Computed values

crystal	space group	case	method	remark	result
CH3I adsorbed on the Al/Co termination of CoAl(110)	-	-	detailed balance with unit sticking on r2SCAN+rVV10//rev-vdW-DF2	the same calculation in rev-vdW-DF2 missed its lab check on binding energies; the slab's lower magnetic state isn't used	log10(k_des/s⁻¹) at 200 °C 2.8; log10(k_des/s⁻¹) at 300 °C 4.9; log10(k_des/s⁻¹) at 400 °C 6.4
substitutional Ge at the Mo site 2.3 Å below the Mo/Si-terminated (110) surface of tetragonal MoSi2	-	-	rev-vdW-DF2	metastable, as a structure with a displaced host atom lies lower	Δz of Ge from the topmost clean-surface atoms (positive outward) -1.55 angstrom; deviation of the germanium atom from the regular lattice position 0.76 angstrom; shortest Ge–Si distance 2.61 angstrom; shortest Ge–Mo distance 2.69 angstrom; Bader charge of the germanium atom -0.06 e; maximum host-atom displacement 0.68 angstrom
one Rh atom on free-standing monolayer 1T-PtS2 with two S vacancies, one in each face and as close as they can be	-	at the transition state for passing through	r2SCAN+rVV10	-	deformation energy of the sheet 2.44 eV
gaseous AsF4	-	name: arsenic tetrafluoride	binary-encounter-Bethe (BEB) theory on Hartree-Fock orbitals with an ωB97M-V threshold	not checked against measurements	ionization rate constant K_iz for Maxwellian electrons at T_e = 2 eV 1.7e-17 m³/s; ionization rate constant K_iz for Maxwellian electrons at T_e = 3 eV 2.2e-16 m³/s; ionization rate constant K_iz for Maxwellian electrons at T_e = 5 eV 2.5e-15 m³/s; ionization rate constant K_iz for Maxwellian electrons at T_e = 10 eV 2.2e-14 m³/s
ZnPd2	Pnma	r²SCAN meta-GGA geometry, axes labelled c, a, b from longest to shortest	r2SCAN + Boltzmann transport with a constant mean free path	this method missed its lab check; the bands' parts of the mean Hall coefficient nearly cancel, so unequal scattering could change even its sign	295 K Hall concentration (unsigned, from the mean Hall coefficient) 3.53 ×10²² cm⁻³; μ_H/λ at 295 K (mean free path λ in nm) 1.03 cm² V⁻¹ s⁻¹
decomposition of the PF adsorbate to F and P adatoms on rhodium (211)	-	-	harmonic transition-state theory on optB88-vdW//rev-vdW-DF2	the same calculation in rev-vdW-DF2 missed its lab check on barriers	base-10 logarithm of the forward reaction rate constant in s⁻¹ at 200 °C 4.0; base-10 logarithm of the forward reaction rate constant in s⁻¹ at 300 °C 5.5; base-10 logarithm of the forward reaction rate constant in s⁻¹ at 400 °C 6.7; log10 of the reverse rate constant in s⁻¹ at 300 °C, per site at unit coverages 4.7
stack of SiO2 on 4H-SiC(1-100)	-	the stack's interface 1	HISS	one small model of the interface; the same calculation in HSE06 missed its lab check	valence band offset (VBM of 4H-SiC less that of amorphous SiO2) 2.48 eV; conduction band offset (CBM of amorphous SiO2 less that of 4H-SiC) 2.39 eV
clean (100)-oriented TiN surface	-	reaction [C2H3O2]* + MoF6 → F* + [C2H3O2]MoF5* at a full inhibitor layer of acetic acid (bound by AcOH → C2H3O2* + ½ H2; 5.6 per nm²), 1.78 nm² supercell, gas pressure 10 Pa	transition-state theory on optB88-vdW//r2SCAN+rVV10	not checked against measurements; each molecule is taken to wait as the bound ion; from a constrained structure, not a true saddle; its electronic state is in doubt; the adsorbed precursor is ionized, so this holds only at about one per cell; the product can fall back, so it assumes a further step that takes 1 s; with estimated vibrations	log10 of the net turnover frequency in s⁻¹ at 250 °C, neglecting competing reactions -3.1; log10 of the net turnover frequency in s⁻¹ at 400 °C, neglecting competing reactions -3.0; log10 of the net turnover frequency in s⁻¹ at 550 °C, neglecting competing reactions -4.6
Ge DB backed by three Ge atoms near the Ge(001)/GeO2 interface	-	0.9 Å into the Ge from interface 1, total charge 0, reaction: Ge• + H2 → Ge-H + H	DFT-HSE06	one path at one site in one model; not checked against measurements	energy of the initial state with respect to the neutral dangling bond plus free H2 0.15 eV; TS energy referenced to the separated reactants, neutral dangling bond and gas-phase H2 1.62 eV; ΔE_FS vs. DB⁰ + H2(g) 1.58 eV; reaction energy for infinitely separated reactants and products 1.50 eV
an isolated pair of neutral Br and Lu atoms	-	lowest electronic state found, classical scattering by the repulsive part of the potential, by centre-of-mass energy	scalar-relativistic CCSD(T)	not checked against measurements; less sure, as one determinant describes the pair poorly	σ_m at 100 eV 4.95 Å²; σ_m at 300 eV 3.10 Å²; σ_m at 1000 eV 1.73 Å²
a-SiBCN (8 at.% H, Si28B24N54C8H10 supercell)	-	reaction B-N + H2 → B-H + H-N of one molecule with one B-N bond, at one 1.44 Å bond picked for a low product, with the attacked B bonded to 2 N and 1 C, and the leaving N to 1 H and 2 B at angles of 104° and 114° to the bond	r2SCAN+rVV10	the glass is a bond-switching model; this glass's gap and easiest reactions may be those of defects	calculated HOMO–LUMO gap at Γ of the initial molecule-free cell 2.67 eV; calculated Γ-point band gap of the supercell in the pre-reaction complex 2.67 eV; calculated Γ-point band gap of the product supercell 2.81 eV
amorphous Al2O3 surface bearing 7.2 OH groups per nm²	-	reaction O-H* + APTES → O-Si(OEt)2(C3H8N)* + EtOH (APTES = (3-aminopropyl)triethoxysilane), 1.11 nm² periodic slab model	ωB97M-V//r2SCAN+rVV10	r2SCAN+rVV10 missed its lab check on barriers; crowded by its periodic images; one patch of a glass that a learned potential made; the slab has a lower form	E_a from the adsorbed state 1.40 eV; transition-state energy relative to the separated reactants -1.00 eV
the gas-phase ion-pair formation e⁻ + W(iPr)Cl5 → W(iPr)Cl4⁺ + Cl⁻ + e⁻	-	-	r2SCAN-D4//ωB97X-D3(BJ)	not checked against measurements; a ground state's spin is unsure	thermochemical threshold at 0 K 6.30 eV
the product complex of the gas-phase reaction Hf(N(CH3)2)3Cp + C6H5OH → Hf(OC6H5)(N(CH3)2)2Cp + HN(CH3)2	-	singlet; second reactant: a molecular model of a phenolic hydroxyl; surface modeled: an oxidised carbon mask, or a resist	PBE0-D3(BJ)//ωB97X-D3(BJ)	not checked against measurements	H(298 K) − ΣH(free reactants, 298 K) -123.2 kJ/mol
polar orthorhombic (Pca21) HfO2 with Al on 6.25% of the cation sites, Ti on 3.12% of the cation sites and compensating vacancies on 1.56% of the O sites	-	stress-free, one quasi-random Hf29Al2TiO63 cell, single domain, axis 1 the long one and 3 along the polarization as counted from fluorite	DFT-HSE06	not checked against measurements	effective thin-film piezoelectric constant d33,f, clamped in plane, along c -4.05 pm/V
amorphous SiO2 surface bearing 4.1 OH groups per nm²	-	reaction O-H* + Ru(tmm)(CO)3 → O-Ru(CO)3(tmm·H)* (Ru(tmm)(CO)3 = tricarbonyl(trimethylenemethane)ruthenium) at a full inhibitor layer of (tert-butyl)(dimethylamino)dimethylsilane (bound by SiMe2(tBu)(NMe2) + H* → SiC6H15* + C2H7N; 2.1 per nm²), less one molecule per cell,, 1.45 nm² supercell, gas pressure 10 Pa	transition-state theory on r2SCAN+rVV10	not checked against measurements; from a constrained structure, not a true saddle; one patch of a glass that a learned potential made; the slab has a lower form; with estimated vibrations	Arrhenius activation energy for reaction from the adsorbed state (250 °C) 1.07 eV; log10 A (s⁻¹), reaction from the adsorbed state, 250 °C 11.9; log10[k(250 °C)/s⁻¹] for the adsorbed precursor state reacting 1.6; log10 k_r (reverse reaction, k_r in s⁻¹) at 250 °C 4.3; log10 of the site-normalized forward reaction rate in s⁻¹ at 250 °C, treating the reaction as irreversible -6.5
CH2C(O)CHCHCH on the (110) surface of molybdenum	-	-	optB88-vdW//rev-vdW-DF2	the same calculation in rev-vdW-DF2 missed its lab check	formation energy relative to CH4(g), H2O(g) and H2(g) 2.67 eV
amorphous oxide with a metal composition of In:Ga:Zn = 2:3:1	-	Ga atom (bonded to 5 O at 1.88 to 2.03 Å), sample 1, generated by quenching, no defect introduced	DFT-r2SCAN	such values missed their lab check; a learned potential made the glass; the sign means little, as η is near 1	C_Q(⁷¹Ga) 11.0 MHz; quadrupolar asymmetry 0.93
elementary step CHOH* + * → HCO* + H* on W(110)	-	-	optB88-vdW//rev-vdW-DF2	the same calculation in rev-vdW-DF2 missed its lab check	activation barrier relative to the adsorbed reactant 0.65 eV
the aqueous cleavage of the Si-N bond of Si(NH2)3-N(SiH3)2 (a cluster model of silicon nitride) by H2F3⁻	-	3 further explicit waters, etchant at 1 mol/L, associative path	ωB97M-V/C-PCM//B3LYP-D4	this method missed its lab check; the change with temperature is unreliable; probably overstates the barrier, as another protonated group would leave first; ωB97M-V's Si-N barriers are far below those from measured etch rates	log10 of the per-bond transition state theory rate in s⁻¹ at 80 °C in 1 M etchant 1.0
inward diffusion of O at the Ru/Si-terminated CsCl-type RuSi(110) surface	-	1.4 O atoms/nm², from its most stable site on the surface to that up to 2.15 Å deep	r2SCAN+rVV10 + harmonic transition-state theory on rescaled rev-vdW-DF2 geometries and vibrations	not checked against measurements	decadic logarithm of the 200 °C rate coefficient in s⁻¹ -26.5; decadic logarithm of the 300 °C rate coefficient in s⁻¹ -19.7; decadic logarithm of the 400 °C rate coefficient in s⁻¹ -14.9
fluorine substituting for oxygen in amorphous indium gallium oxide with In:Ga = 2:1	-	O site, original bond lengths Ga–O 1.85 Å, In–O 2.17 Å, In–O 2.18 Å, Ga–O 2.23 Å	HSE06 (relaxed in HSE06)	a learned potential made the glass; not checked against measurements; one site in one model	(1-/1+) CTL below the CBM -0.84 eV
amorphous Si3N4 with 4.3 NH2 and 4.3 NH per nm²	-	reaction NH2* + APTES → C9H22NO3Si* + NH3 (APTES = (3-aminopropyl)triethoxysilane), 1.16 nm² cell	optB88-vdW//r2SCAN+rVV10	r2SCAN+rVV10 missed its lab check on barriers; crowded by its periodic images; its edge-sharing tetrahedra may be unusually reactive; one patch of a glass that a learned potential made; the slab has a lower form	E_a from the adsorbed state 1.72 eV; transition-state energy relative to the separated reactants 0.17 eV
bare NiSi(010), in the setting Pnma, whose b is the shortest axis	-	surface Si atom (bonded to 4 Ni and Si, and to O of the adsorbate; 0.1 Å above the adsorbate-free surface's top heavy atom) beside intact adsorbed CO2, coverage 0.89 per nm²	PBEsol ΔSCF on r2SCAN+rVV10 geometries	its lab check passed, but had no case like this; the thin slab distorts; the surface is metastable, as it has a lower form	Si 2p3/2 core-electron binding energy (CEBE) from E_F on a scale anchored to one measured line 100.06 eV; ΔE_B(Si 2p3/2) relative to the substrate line 0.29 eV
Sn(NMe2)4 adsorbed on bare Cu(111)	-	molecularly adsorbed at 0.67 per nm²	rev-vdW-DF2	the same calculation in r2SCAN+rVV10 missed its lab check; partly dissociated, with a bond stretched by over 18%; at best metastable, as a reacted form is lower in r2SCAN+rVV10	E_ads (negative for stable adsorption) -1.99 eV
amorphous TiO2 surface bearing 4.1 OH groups per nm²	-	reaction [C4H10O3P]* + Ru(tmm)(CO)3 → [C4H10O3P]Ru(tmm)(CO)2* + CO (Ru(tmm)(CO)3 = tricarbonyl(trimethylenemethane)ruthenium) at a full inhibitor layer of butylphosphonic acid (bound by BuPO3H2 + OH* → PC4H10O3* + H2O; 3.4 per nm²), less one molecule per cell,, 1.46 nm² supercell, gas pressure 10 Pa	transition-state theory on rev-vdW-DF2//r2SCAN+rVV10	not checked against measurements; a lower path may exist; a spectator ligand has slipped on or left its metal; from a constrained structure, not a true saddle; one patch of a glass that a learned potential made; the constraint may raise the top; the reference layer relaxed to a lower form; the true top may be higher; with estimated vibrations	log10 of the net turnover frequency in s⁻¹ at 150 °C, neglecting competing reactions -18.9; log10 of the net turnover frequency in s⁻¹ at 250 °C, neglecting competing reactions -15.5; log10 of the net turnover frequency in s⁻¹ at 350 °C, neglecting competing reactions -13.1
wurtzite GaN	P63mc	interstitial H next to interstitial N, charge +1, C1 symmetry, local vibrational mode: the 3rd highest of 7, mainly a stretch of N-N	DFT-r2SCAN	-	harmonic ¹⁴N → ¹⁵N isotope shift for the defect N atom -21.4 cm⁻¹; ¹⁴N → ¹⁵N isotope shift of the harmonic frequency for an N atom 1.34 Å from the defect N atom -20.5 cm⁻¹
adsorbate-free Co (0001) facet	-	adsorbed product of the step MoO2Cl2 → MoOCl2* + O*, adsorbed at an areal density of 1.19/nm²	r2SCAN on r2SCAN+rVV10 geometries	the product may have lower forms	WF after adsorption 5.20 eV
gaseous V(OiPr)3	-	name: triisopropoxovanadium	ωB97X-D3(BJ)	-	V Hirshfeld charge 0.51 e; least positive Hirshfeld charge on one isopropoxo ligand -0.18 e; most positive Hirshfeld charge on one isopropoxo ligand -0.15 e; Hirshfeld spin on V 1.90; lowest Hirshfeld spin population on one isopropoxo ligand 0.01; highest Hirshfeld spin population on one isopropoxo ligand 0.04
gaseous MoO2(acac)2⁻	-	doublet, anion of: bis(acetylacetonato)dioxomolybdenum	ωB97X-D3(BJ)	-	E_ZPE 6.318 eV
gas-phase dissociative ionization e⁻ + Mo(NtBu)(NMe2) → Mo(NMe2)⁺ + NtBu + 2 e⁻	-	-	PBE0-D3(BJ)//ωB97X-D3(BJ)	not checked against measurements	thermochemical threshold at 0 K 10.65 eV
indium- and tantalum-codoped HfO2, space group Pbcn (No. 60), cation-site fractions 3.12% In and 3.12% Ta	-	fully relaxed, single Hf30InTaO64 SQS	r2SCAN+rVV10	-	effective CN of In 5.9; average first-shell bond length of In 2.149 angstrom; effective CN of Hf 5.8; average first-shell bond length of Hf 2.080 angstrom; effective CN of Ta 5.8; average first-shell bond length of Ta 1.989 angstrom